First-principles data

Q: What does DFT-r2SCAN give for Mg3Mo [P4/nmm]?
A: The mass density is 3.43 g/cm³, the formation energy ΔEcp relative to the most competing phases is 75 meV/atom, the E_coh per atom is 2.62 eV/atom and the electronic density of states at the Fermi level N(EF) is 0.49 per eV per atom.

Task: estimate the DFT-r2SCAN result for CuBeTiPN4 [I-4].
Answer: mass density 4.48 g/cm³, formation energy ΔEcp relative to the most competing phases 126 meV/atom and E_coh per atom 5.28 eV/atom